Calculated properties

- WRuC2 (space group No. 156): DFT-r2SCAN (remark: doubtful) DOS at EF 0.311 states/eV per atom
- AgCo (space group No. 164): MACE-MPA-0 (machine-learned potential) (remark: without LO-TO splitting) highest Γ-point phonon frequency 228 cm⁻¹